DFT results

r²SCAN+rVV10 on rescaled r²SCAN geometries gives an argon interstitial in titanium disilicide (space group No. 63) (preferred site, Ar(g) reference state) (remark: not checked against measurements; the lowest interstitial has a host atom off its site, which may take a high barrier to reach; the small cell strains the interstitial, raising its energy) an energy of solution ΔE_sol (ZPE not included) of 10.72 eV and a solution energy including r2SCAN zero-point energy of 10.77 eV.
RPBE on r²SCAN geometries predicts that Be on N's site in HfN (space group Fm-3m) (rich limits set by the pure elements or spontaneous vacancies, ignoring other compounds) (remark: not checked against measurements) has a defect formation energy of dissolved Be, Hf-rich chemical potentials, bulk Be reference of 1.11 eV and a defect formation energy of dissolved Be, N-rich chemical potentials, bulk Be reference of 1.88 eV.
PBEsol on r²SCAN geometries predicts that an extra Mn atom in fluorosilicate glass (SiOF) with 7% F (charge +1, Fermi level at mid-gap, mean over cells' lowest sites) (remark: not checked against measurements; the glass is a bond-switching model) has a solution energy referenced to bulk Mn of 3.41 eV and an E_sol (ref. free Mn atom) of -1.14 eV.
PBE0-D3(BJ) on r²SCAN+rVV10 geometries predicts that one triplet O2 molecule in Ta3N5 glass (most stable site in a single supercell, center 1.89 Å from the nearest unperturbed host atom, shortest guest–host distance d(O–N) = 2.27 Å) (remark: not checked against measurements; a learned potential made the glass; bonds of the glass change; the search can miss sites where the gas takes an electron or reacts; for the intact gas, which may also react with the glass; the gas is partly an ion, which semilocal DFT favours; some of the gas's spin passes to the glass) has a solution energy (relative to the free gas, negative if bound) of 1.29 eV.
RPBE on r²SCAN geometries predicts that a vanadium interstitial in tantalum(III) nitride (space group No. 187) (remark: not checked against measurements) has a solution energy of V relative to bulk V of 9.15 eV.
r2SCAN meta-GGA predicts that a substitutional silver atom in columbium (space group No. 229) (remark: not checked against measurements) has a solution energy of Ag relative to bulk Ag of 0.50 eV.
optB86b-vdW on r²SCAN geometries predicts that In on Nb's site in NbAl3 (space group I4/mmm) (rich limits set by the pure elements or spontaneous vacancies, ignoring other compounds) (remark: not checked against measurements) has a defect formation energy of dissolved In, Nb-rich chemical potentials, bulk In reference of 4.00 eV and a defect formation energy of dissolved In, Al-rich chemical potentials, bulk In reference of 2.32 eV.
r2SCAN meta-GGA gives a phosphorus interstitial in AlMo3 (space group No. 223) (favoured position for P, neighbours 3 Mo and 2 Al, strong Mo relaxation off the ideal lattice, P supplied by P2 gas) (remark: not checked against measurements) an energy of solution ΔE_sol (ZPE not included) of 3.36 eV and a solution energy E_sol including zero-point energy of 3.42 eV.
r²SCAN+rVV10 on r²SCAN geometries predicts that an extra Sn atom in amorphous HfO2 (charge +3, Fermi level at mid-gap, mean over cells' lowest sites) (remark: not checked against measurements; a learned potential made the glass; the glass settled further in some cells) has a solution energy referenced to bulk Sn of 1.77 eV and an E_sol (ref. free Sn atom) of -1.62 eV.
RPBE on r²SCAN geometries predicts that gallium at the aluminum position in AlSc (space group No. 221) (remark: not checked against measurements) has a solution energy of Ga relative to bulk Ga and bulk Al of -0.22 eV.
PBEsol on r²SCAN geometries predicts that Zr on Al's site in Ru2Al3 (space group I4/mmm) (the lowest of the inequivalent sites) (remark: not checked against measurements) has a solution energy of Zr relative to bulk Zr and bulk Al of -0.12 eV.
r²SCAN+rVV10 on r²SCAN geometries gives an extra W atom in organosilicate glass (SiCOH) with two methyl groups to three Si (charge 0, mean over cells' lowest sites) (remark: not checked against measurements; the glass is a bond-switching model) a solution energy referenced to bulk W of 5.04 eV and an E_sol (ref. free W atom) of -3.31 eV.
r2SCAN meta-GGA gives bismuth at the carbon position in AlTi2C (space group No. 194) (remark: not checked against measurements) a heat of solution of bismuth (references: bulk Bi, diamond-phase carbon) of 8.57 eV.
r2SCAN meta-GGA predicts that the V_Zr–B complex in zirconium(IV) carbide (space group No. 225) (B with 4 C neighbours, host C displaced off lattice sites, vacancy formation included, B from α-rhombohedral B, removed Zr referenced to the pure element) (remark: not checked against measurements) has an energy of solution ΔE_sol (ZPE not included) of 6.60 eV.
PBEsol on r²SCAN geometries predicts that Al on Si's site in ZrSi2 (space group Cmcm) (the lowest of the inequivalent sites, rich limits set by the pure elements or spontaneous vacancies, ignoring other compounds) (remark: not checked against measurements) has a defect formation energy of dissolved Al, Zr-rich chemical potentials, bulk Al reference of -1.07 eV and a defect formation energy of dissolved Al, Si-rich chemical potentials, bulk Al reference of 0.07 eV.
r2SCAN meta-GGA predicts that a single extra Ni atom in B- and P-containing silicate glass (BPSG) with 3 B and 2 P per 14 Si (charge state 0, averaged over the lowest-energy site in each cell) (remark: not checked against measurements; the glass is a bond-switching model) has a solution energy referenced to bulk Ni of 2.54 eV and an E_sol (ref. free Ni atom) of -2.05 eV.
r2SCAN meta-GGA gives a single interstitial Mn atom in a-Si3N4 (charge state +3, EF at midgap, averaged over the lowest-energy site of each cell) (remark: not checked against measurements; a learned potential made the glass; charge or spin leaves the guest in some cells; the guest binds to a flaw of the glass in some cells; the glass settled further in some cells) a solution energy referenced to bulk Mn of 2.78 eV and an E_sol (ref. free Mn atom) of -0.44 eV.
r2SCAN meta-GGA predicts that cobalt at the rhodium position in rhodium monosilicide (space group No. 62) (remark: not checked against measurements) has a solution energy of Co relative to bulk Co and bulk Rh of 1.02 eV.
DD-PBE0 on r²SCAN geometries gives a single interstitial Sn atom in a-La2O3 (charge state 0, averaged over the lowest-energy site in each cell) (remark: not checked against measurements; a learned potential made the glass; the glass settled further in some cells; this method may prefer other sites) an E_sol (ref. free Sn atom) of -1.39 eV.
PBEsol on rescaled r²SCAN geometries predicts that the V_Mo–B complex in molybdenum monophosphide (space group No. 187) (B coordination: 3 P + 3 Mo, vacancy E_f included, B ref.: B2H6 with H2 evolved, Mo ref.: pure element) (remark: not checked against measurements) has an energy of solution ΔE_sol (ZPE not included) of 4.01 eV and a solution energy including r2SCAN zero-point energy of 3.68 eV.
optB86b-vdW on r²SCAN geometries gives cadmium at the silicon position in trinickel silicide (space group No. 221) (element-rich limits at μi = μi(pure element) or where a vacancy formation energy reaches zero, other compounds neglected) (remark: not checked against measurements) a defect formation energy of dissolved Cd, Ni-rich chemical potentials, bulk Cd reference of 0.80 eV and a defect formation energy of dissolved Cd, Si-rich chemical potentials, bulk Cd reference of 2.60 eV.
PBEsol on r²SCAN geometries predicts that sodium at the molybdenum position in molybdenum mononitride (space group No. 62) (element-rich limits at μi = μi(pure element) or where a vacancy formation energy reaches zero, other compounds neglected) (remark: not checked against measurements; the perfect host can distort, which makes this less sure) has a defect formation energy of dissolved Na, Mo-rich chemical potentials, bulk Na reference of 1.02 eV and a defect formation energy of dissolved Na, N-rich chemical potentials, bulk Na reference of -0.05 eV.
PBEsol on r²SCAN geometries predicts that scandium at the ruthenium position in TiRu (space group No. 221) (element-rich limits at μi = μi(pure element) or where a vacancy formation energy reaches zero, other compounds neglected) (remark: not checked against measurements; may not be converged with the cell's size) has a defect formation energy of dissolved Sc, Ru-rich chemical potentials, bulk Sc reference of 2.52 eV and a defect formation energy of dissolved Sc, Ti-rich chemical potentials, bulk Sc reference of 1.01 eV.
r2SCAN meta-GGA predicts that an argon interstitial in trimolybdenum silicide (space group No. 223) (ground-state configuration, 3 Mo and 2 Si around Ar, gaseous Ar as reservoir) (remark: not checked against measurements; the small cell strains the interstitial, raising its energy) has an energy of solution ΔE_sol (ZPE not included) of 13.85 eV and a solution energy E_sol including zero-point energy of 13.91 eV.